Simulation summary

The reaction O-TaCl2(OH)2* + H2O → O-TaCl(OH)3* + HCl (co-reactant's ligand exchange; following O-H* + TaCl5 → O-TaCl4* + HCl and then O-TaCl4* + H2O → O-TaCl3(OH)* + HCl and then O-TaCl3(OH)* + H2O → O-TaCl2(OH)2* + HCl; the grafted Ta is bonded to one O and one OH of the surface) on α-cristobalite SiO<sub>2</sub>(101) slab with 4.9 single Si–OH groups per square nanometer of surface (1.63 nm² cell) was studied in HSE06-D3(BJ)//r²SCAN+rVV10 with a ωB97M-V cluster correction (remark: not checked against measurements), where its initial-state adsorption energy ΔE<sub>ads</sub> (negative if energetically favourable) equals -0.81 eV, its E(separated products) − E(separated reactants) equals 0.57 eV, its ΔE (separated reactants → adsorbed products, before desorption) equals 0.08 eV and its energy required to desorb the gaseous product equals 0.49 eV. The band of the rock of CH3 bonded to N (mixed with the antisymmetric deformation of CH3 bonded to N; the highest in wavenumber of 3 such; 4 modes per cell) at the reacting site after the step Ti(NMe2)4 → Ti(NMe2)3* + NMe2* on pristine Ir(111) (1.0 nm² cell) was studied in r²SCAN+rVV10 (remark: the product may have lower forms), where its fraction of the band's vibrational character from the assigned motion equals 71 %. Within PBEsol on r²SCAN+rVV10 geometries, a free-standing rock-salt (Fm-3m) ZnO(100) slab with 8 cation layers (2×2 cell, with 2 HF taken up on each face per 36 Å² cell) (remark: not checked against measurements) is found to have a surface energy σ (mean of both faces, relative to the crystal and free HF at 0 K) of -0.39 J/m², a formation energy from bulk wurtzite (P63mc) and free HF molecules at 0 K of 171.7 meV per cation, a polymorph energy of the parent crystal versus bulk wurtzite (P63mc) of 226.5 meV per cation and a ΔE per adsorbed HF with respect to the clean film (negative when adsorption is favored) of -1.272 eV. ZnO (space group P6_3mc) doped with 5.9×10²⁰ cm⁻³ of Nb replacing 1.39% of the Zn atoms (periodic array of neutral dopants, at the undoped r2SCAN lattice, site symmetry m, no spin-orbit coupling) was studied in r2SCAN meta-GGA (remark: not checked against measurements; another form is close in energy, and other methods may prefer it), where its atom-projected weight of Nb at the conduction band edge E<sub>C</sub> equals 0.6 % and its conduction band edge spin splitting (minority minus majority) equals 0.010 eV. Within HSE06 on r²SCAN geometries, Br-doped InGaZnO<sub>4</sub> (R3m, 2.78% of O sites substituted, 1.4×10²¹ cm⁻³) (crystal with Ga and Zn in separate layers, periodic array of neutral dopants, site beside 1 Ga and 3 Zn, at the undoped r2SCAN lattice, site symmetry m, no spin-orbit coupling) (remark: not checked against measurements) is found to have a rigid-band E<sub>F</sub> − E<sub>CBM</sub> of the pure host at equal electron concentration of 1.329 eV and a Fermi-level density of states N(E<sub>F</sub>) for the same number of electrons in rigid host bands of 2e+21 per eV per cm³. gaseous thiophene was studied in binary-encounter-Bethe (BEB) theory on G0W0 levels//ωB97X-D3(BJ) (remark: not checked against measurements), where its electron collisional ionisation rate coefficient in a Maxwellian plasma with kT_e = 2 eV equals 5e-16 m³/s, its electron collisional ionisation rate coefficient in a Maxwellian plasma with kT_e = 3 eV equals 3.5e-15 m³/s, its electron collisional ionisation rate coefficient in a Maxwellian plasma with kT_e = 5 eV equals 2e-14 m³/s and its electron collisional ionisation rate coefficient in a Maxwellian plasma with kT_e = 10 eV equals 9.8e-14 m³/s. Within PBEsol ΔSCF on r²SCAN+rVV10 geometries, a C atom (in C2H5Al; bonded to 2 H, C and Al) of reacted AlEt3 (split into C2H5Al (on Pd) and 2 × C2H5 (on Pd)) on bare Pd(111) (coverage 0.95 per nm²) (remark: its lab check passed, but had no case like this; other products may be lower) is found to have a binding energy of the C 1s photoemission line (zero at the Fermi level, calibrated using one measured line) of 283.52 eV. Within PBEsol + non-self-consistent spin-orbit coupling on rescaled r²SCAN geometries, an unsupported (112) film with a thickness of 3.05 nm, made of Al<sub>3</sub>Hf (I4/mmm) (D022 structure, 13 atomic layers, 300 K, current along [1-10]) (remark: not checked against measurements) is found to have a ballistic Landauer conductance per unit width at μ − E<sub>F</sub> = -0.2 eV of 12.0 G₀/nm, a ballistic Landauer conductance per unit width at μ − E<sub>F</sub> = -0.1 eV of 11.4 G₀/nm, a ballistic Landauer conductance per unit width at μ − E<sub>F</sub> = +0.1 eV of 11.4 G₀/nm and a ballistic Landauer conductance per unit width at μ − E<sub>F</sub> = +0.2 eV of 10.2 G₀/nm. C substituting for O neighboring Y substituting for Zr in ordered Hf<sub>0.5</sub>Zr<sub>0.5</sub>O<sub>2</sub> (Pc) (an ordered alloy, in its lowest form at each charge) was studied in DD-r²SCAN (remark: not checked against measurements), where its min eig(P<sub>ij</sub>), elastic dipole tensor, q = -1, E<sub>F</sub> − E<sub>VBM</sub> = 0 (positive for expansion) equals 6.3 eV, its intermediate principal value of the force dipole tensor (elastic dipole, positive for dilation of the crystal) in the -1 charge state, E<sub>F</sub> at the valence band top equals 11.7 eV and its largest elastic dipole eigenvalue at charge -1, Fermi energy at the valence-band maximum (positive if the lattice expands) equals 24.3 eV. CH<sub>3</sub>N(CH<sub>2</sub>)CH<sub>2</sub>CH<sub>2</sub>N/CoSi<sub>2</sub>(110) with mixed Co/Si termination was studied in rev-vdW-DF2 (remark: this method missed its lab check), where its formation energy relative to CH<sub>4</sub>(g), NH<sub>3</sub>(g) and H<sub>2</sub>(g) equals 2.71 eV. Within HSE06 ΔSCF on r²SCAN+rVV10 geometries, an O atom (bonded to H and C; donating an H bond to F) of intact adsorbed HCOOH on a-HfO<sub>2</sub> (6.7 F/nm²) (coverage 0.84 per nm²) (remark: its lab check passed, but had no case like this; one small patch, and a learned potential made the glass; the surface is metastable, as it has a lower form; at best metastable, as a reacted form is lower; a bond of the surface opens; less sure, as electrons probably drifted into a level that the hole pulls down) is found to have a binding energy E<sub>b</sub> of the oxygen 1s level with respect to the vacuum level of the surface without adsorbates (calibrated to one measured line) of 539.99 eV and a XPS chemical shift of O 1s from the substrate component of 4.36 eV. Ga on Ge's site next to N on O's site in rutile GeO2 (P42/mnm) (charge +4, C1 symmetry, local vibrational mode: the 2nd highest of 2 found about its light atoms, mainly a stretch of O-N) was studied in PBEsol at r²SCAN's lattice (remark: its lab check passed, but had no case like this), where its wave number within the harmonic approximation equals 1166 cm^-1.